Calculated properties

HSE06 on r²SCAN geometries gives an O atom (bonded to 1 In, 1 Ga and 1 Zn; 1.90 Å from the defect) at interstitial H (charge -1; as a hydroxyl; nearest metals Ga at 2.3 Å, Ga at 2.4 Å, Zn at 2.4 Å, In at 2.6 Å and Zn at 2.7 Å) in non-crystalline InGaZnO4 (remark: such values missed their lab check; a learned potential made the glass; it may ionize in a larger cell; metals trap two of the electrons, and in HSE06 such forms are almost never as stable as charge +1; includes a lasting rearrangement of the glass) a C_Q (e²qQ/h) of ¹⁷O of 4.79 MHz.